Simulation summary

DFT (r2SCAN) run on rhombohedral SrLa2SnO6 (R3), substitutional Ce impurity at the La site (CeLa) (site 2 of 2), 1 in 8 finished: substitution energy = 0.16 eV
revTPSS run on hexagonal Ni3Sn (P63/mmc), substitutional Bi impurity at the Sn site (BiSn), 1 in 6 (remark: doubtful: the average over energy may be far from the value at the Fermi level itself, and can even change the other way) finished: density of states within about 0.4 eV of the Fermi level = 0.826 states/eV per atom
BLYP run on trigonal Co6Al5CdSi3 (P31m), middle pair (remark: doubtful: it includes the strain energy of another functional's geometry) finished: interaction energy of the pair (negative for attraction) = -0.248 eV
DFT (r2SCAN) run on triclinic CaHCl2 (P-1), substitutional Se impurity at the Cl site (SeCl) (site 1 of 2), 1 in 20 (remark: doubtful: the cell isn't fully relaxed) finished: net spin moment of the cell = 1 μB, largest spin moment on one atom = 0.713 μB
hybrid DFT (HSE06) run on tetragonal MnO2(110) surface (I4/m), 20.6 Å film (remark: not the ground state) finished: electron affinity = 6.88 eV [experimental value: MnO2 (β, P42/mnm): electron affinity = 5.29 eV (pyrolytic, n-type, high vacuum after heat treatment)]
TASK run on trigonal Ta2WN3 (P31m) (remark: doubtful: the cell's symmetry or starting geometry may have kept it from a lower structure) finished: density of states within about 0.4 eV of the Fermi level = 0.456 states/eV per atom
PET-OMat-S (machine-learned potential) run on rhombohedral BaPdZnAl (R3m), neutral Pd antisite on the Al site (PdAl), 32-atom cell, from the pure elements finished: defect formation energy = -0.08 eV
hybrid DFT (HSE06) run on rhombohedral Ba3V2O8 (R-3m), substitutional Y impurity at the vanadium site (Y_V), 1 in 4 finished: substitution energy = 4.24 eV